DFT results

| crystal | symmetry | system | theory | remark | E_vac − EF [eV] |
|---|---|---|---|---|---|
| tetragonal Ag8Sb | I4/mmm | (100) surface plane, 13.0 Å film | DFT (PBEsol) | - | 4.21 |
| rhombohedral Ga4NiRu2La | R-3m | (10-10) surface plane, 6.0 Å film | HSE12s | - | 3.88 |
| Y2Ge3 | Immm | (001) surface, 8.3 Å film | HSE06 hybrid DFT | - | 2.20 |
| monoclinic Au3O4 | P21/c | (001) surface plane, 8.1 Å film | r2SCAN meta-GGA | - | 6.92 |
| tetragonal Co4LaCaP4 | P4/mmm | (101) surface plane, 3.5 Å film | DFT (PBEsol) | - | 4.69 |
| tetragonal Zn2Ni3W | P4/mmm | (110) surface plane, 5.6 Å film | vdW-DF-cx | - | 4.67 |
| Ti3MoC4 | C2/m | (010) surface, 4.6 Å film | DFT (PBEsol) | - | 4.10 |
| cubic Co2CrGe | Fm-3m | (110) surface plane, 4.0 Å film | HSE06 hybrid DFT | doubtful | 4.47 |
| L12 GaPu3 | - | (111) surface plane, 7.7 Å film | DFT-LDA | not the ground state | 3.59 |
| Ta8Pd | - | (100) film, about 10 Å thick, with Nb for the outermost Ta | HSE06 hybrid DFT | - | 3.53 |
| tetragonal VTiC | I41md | (110) surface plane, 4.3 Å film | mBEEF | - | 4.09 |
| tetragonal NiZrGe | P4/nmm | (001) surface plane, 12.8 Å film | DFT (PBEsol) | - | 3.09 |